Simulation summary

At the HSE06 on r2SCAN+rVV10 geometries level, HfS2 (P-3m1) with N on 5.56% of the S sites (1.7×10²¹ cm⁻³) (bulk layered crystal, periodic array of neutral dopants, at the undoped r2SCAN+rVV10 lattice, no spin-orbit coupling) (remark: not checked against measurements) shows a dopant scattering potential for holes (rms matrix element times cell volume, between states 0.76 Å⁻¹ apart and 0.24 eV from the band edge) of 30 eV Å³.
According to LAK on r2SCAN geometries, BAs (F-43m) with C on 1.56% of the As sites (5.7×10²⁰ cm⁻³) (periodic array of neutral dopants, at the undoped r2SCAN lattice, no spin-orbit coupling) (remark: not checked against measurements) has a dopant scattering potential for holes (rms matrix element times cell volume, between states 0.57 Å⁻¹ apart and 0.35 eV from the band edge) of 16 eV Å³.
At the LAK on r2SCAN geometries level, mercury-doped InAs (F-43m) with a dopant concentration of 5.6×10²⁰ atoms/cm³ (3.12% of the indium replaced) (neutral dopant repeated periodically, cell clamped at the dopant-free r2SCAN+rVV10 lattice, SO coupling ignored) (remark: not checked against measurements) shows a dopant scattering potential for holes (rms matrix element times cell volume, between states 0.52 Å⁻¹ apart and 0.24 eV from the band edge) of 87 eV Å³.
At the LAK on r2SCAN geometries level, ZnTe (F-43m) with 6.25% of the Zn atoms replaced by Na (1.1×10²¹ cm⁻³) (neutral dopant repeated periodically, cell clamped at the dopant-free r2SCAN+rVV10 lattice, SO coupling ignored) (remark: not checked against measurements) shows a dopant scattering potential for holes (rms matrix element times cell volume, between states 0.73 Å⁻¹ apart and 0.23 eV from the band edge) of 64 eV Å³.
According to LAK on r2SCAN geometries, ZnTe (F-43m) with As on 6.25% of the Te sites (1.1×10²¹ cm⁻³) (periodic array of neutral dopants, at the undoped r2SCAN+rVV10 lattice, no spin-orbit coupling) (remark: not checked against measurements) has a dopant scattering potential for holes (rms matrix element times cell volume, between states 0.73 Å⁻¹ apart and 0.23 eV from the band edge) of 68 eV Å³.
According to r2SCAN, InAs (F-43m) with Mn on 3.12% of the In sites (5.6×10²⁰ cm⁻³) (periodic array of neutral dopants, at the undoped r2SCAN+rVV10 lattice, no spin-orbit coupling) (remark: not checked against measurements) has a dopant scattering potential for holes (rms matrix element times cell volume, between states 0.52 Å⁻¹ apart and 0.24 eV from the band edge) of 94 eV Å³.
At the LAK on r2SCAN geometries level, diamond-structure Ge (Fd-3m) in which Mg replaces 1.56% of the atoms (N_Mg = 6.8×10²⁰ cm⁻³) (periodic neutral impurities, r2SCAN lattice of the undoped host, spin-orbit coupling neglected, conduction band minimum taken at the L point) (remark: not checked against measurements) shows a dopant scattering potential for holes (rms matrix element times cell volume, between states 0.55 Å⁻¹ apart and 0.38 eV from the band edge) of 160 eV Å³.
At the LAK on r2SCAN geometries level, BP (F-43m) with 3.12% of the P atoms replaced by Si (1.3×10²¹ cm⁻³) (periodic dopants in charge state q = 0, undoped lattice parameters from r2SCAN, w/o SOC) (remark: not checked against measurements) shows a dopant scattering potential for holes (rms matrix element times cell volume, between states 0.69 Å⁻¹ apart and 0.43 eV from the band edge) of 63 eV Å³.
At the r2SCAN level, Ge (Fd-3m) with Be on 3.12% of the Ge sites (1.4×10²¹ cm⁻³) (periodic array of neutral dopants, at the undoped r2SCAN lattice, no spin-orbit coupling, conduction band edge taken at L) (remark: not checked against measurements) shows a dopant scattering potential for holes (rms matrix element times cell volume, between states 0.78 Å⁻¹ apart and 0.40 eV from the band edge) of 85 eV Å³.
At the TASK on r2SCAN geometries level, lithium-doped ZnTe (F-43m) with a dopant concentration of 5.6×10²⁰ atoms/cm³ (3.12% of the zinc replaced) (neutral dopant repeated periodically, cell clamped at the dopant-free r2SCAN+rVV10 lattice, SO coupling ignored) (remark: not checked against measurements) shows a dopant scattering potential for holes (rms matrix element times cell volume, between states 0.52 Å⁻¹ apart and 0.21 eV from the band edge) of 29 eV Å³.
According to r2SCAN, GaAlAs2 (P-4m2) with Be on 12.5% of the Al sites (1.4×10²¹ cm⁻³) (ordered alloy, periodic array of neutral dopants, at the undoped r2SCAN lattice, no spin-orbit coupling) (remark: not checked against measurements) has a dopant scattering potential for holes (rms matrix element times cell volume, between states 0.78 Å⁻¹ apart and 0.23 eV from the band edge) of 30 eV Å³.